First-principles data

[r²SCAN] rutile GeO2 (P42/mnm) with Nb at 4.17% of the Ge positions and a dopant density of 1.5 × 10²¹ /cm³, periodic neutral impurities, r2SCAN lattice of the undoped host, spin-orbit coupling neglected (remark: not checked against measurements): percentage contribution of niobium to the conduction band minimum (CBM) = 0.6 %, E_c(minority spin) − E_c(majority spin) = 0.007 eV